crystal & space group & system & functional & formation energy [eV/atom] & measured \\
\hline
CuCo2Si4 & R-3m, No. 166 & spin-unpolarized & r²SCAN & -0.1 & - \\
TiZr4N4 & C2/m, No. 12 & - & r²SCAN & -1.7 & - \\
GaCu3Te4 & Pmn21, No. 31 & - & r2SCAN+rVV10 & -0.2 & - \\
VAgF6 & C2/m, No. 12 & - & HSE06 & -2.4 & - \\
RuCo3 & Pm-3m, No. 221 & - & r²SCAN & 0.1 & - \\
Al12W & Im-3, No. 204 & - & revTPSS & -0.1 & - \\
Sr8Fe8O23 & I4/mmm & - & r²SCAN & -2.3 & - \\
permingeatite (Cu3SbSe4) & - & - & r²SCAN & -0.2 & formation enthalpy -178.6 kJ/mol (298 K, EMF) \\
Ir2Ti6CoSr7O24 & P1, No. 1 & - & HSE06 & -2.8 & - \\
Cu8Ti15SiO40 & P1 & - & HSE06 & -2.5 & - \\
Pt6TaY & P4/mmm, No. 123 & - & r²SCAN & -0.9 & - \\
IrNiSb6 & C2/m, No. 12 & - & r2SCAN+rVV10 & -0.2 & - \\
Zr3Li4O8 & P2/c, No. 13 & - & r²SCAN & -3.1 & - \\
Ni2Ca3O7 & Cmc21, No. 36 & - & r²SCAN & -2.1 & - \\
KFeC6O6N3·4H2O & P2/c, No. 13 & - & r2SCAN+rVV10 & -0.9 & - \\
Ta5Ge3B & P63/mcm, No. 193 & - & r2SCAN+rVV10 & -0.5 & - \\
Ni4Ca2Ge3P & P4mm, No. 99 & - & r²SCAN & -0.7 & - \\
Ta8Zn15CaN24 & P1, No. 1 & - & r2SCANh & -0.7 & - \\
BaAs2O6 & C2/c & - & HSE06 & -1.8 & - \\
Cs2Ba2C3O9 & I213, No. 199 & - & r2SCAN+rVV10 & -2.3 & - \\
zircon-type ScPO4 & I41/amd & - & r²SCAN & -3.2 & - \\
SnZnP14 & Pnma, No. 62 & - & HSE06 & -0.1 & - \\
Cr12PbBa17S36 & C2, No. 5 & - & HSE06 & -1.7 & - \\
Cd2SiP4O14 & C2/c, No. 15 & - & r²SCAN & -2.3 & - \\
SrTi7Al24 & P4/mmm & - & r²SCAN & -0.3 & - \\
TbCo2Ni3 & Cmmm & - & r²SCAN & -0.2 & - \\
Ca3Al2Ge3O12 & Ia-3d & - & r²SCAN & -2.8 & - \\
Ga2Ca2O2Se3 & Pbcn, No. 60 & - & HSE06 & -1.7 & - \\
Gd2Ni3Si & P63/mmc & - & r2SCAN+rVV10 & -0.6 & - \\
VMgO3 & R-3, No. 148 & - & HSE06 & -2.7 & - \\
Ir3Co5 & C2/c, No. 15 & - & r²SCAN & 0.0 & - \\
CdPtSc & P-62m, No. 189 & - & r²SCAN & -0.8 & - \\